a Ge dangling bond (backed by two Si and one Ge) with B in place of the Ge near the interface of SiO2 on relaxed Si0.5Ge0.5(001), 0.9 Å into the Si0.5Ge0.5 from interface 1 by HSE (remark: one site in one model; this method missed its lab check) => isotropic HFCC (11B) of the atom with the largest spin population, charge state -1 64.1 MHz